Calculated properties

La5Th3Ge6 (lanthanum thorium germanide) (space group P1), (010)-oriented surface | r²SCAN | surface energy σ 1.07 J/m2
CuBeO2 (copper beryllium oxide) (space group P42/mmc), (101)-oriented surface | r2SCAN+U (remark: may be polar) | surface energy σ 1.46 J/m2
Zr2Fe3Ni (space group P1), (010) surface | r²SCAN | surface energy σ 2.32 J/m2
GaBO3(20-21) (space group P6322) | r²SCAN | surface energy σ 1.08 J/m2
Zr4Mn3Fe3Co2 intermetallic (space group Amm2), (101)-oriented surface | r²SCAN | surface energy σ 2.27 J/m2
MnIrB (space group Cmcm), (131) surface | r²SCAN | surface energy σ 2.19 J/m2
Sr3MgCdSb2Te2 (space group P3m1), (01-13) surface | r2SCAN+rVV10 | surface energy σ 0.57 J/m2
Pt2CoAl intermetallic (space group P4/mmm), (101)-oriented surface | r²SCAN | surface energy σ 2.00 J/m2
RuSiAsP(100) (space group Pnma) | r²SCAN | surface energy σ 1.36 J/m2
ordered Sn0.025Ge0.625Si0.35(130) (space group P-4) | r²SCAN (remark: may be polar) | surface energy σ 1.31 J/m2
Be7C2N2(101) (space group Pmma) | r²SCAN (remark: may be polar) | surface energy σ 1.51 J/m2
SiSe2(100) (space group I-42d) | r²SCAN | surface energy σ 0.08 J/m2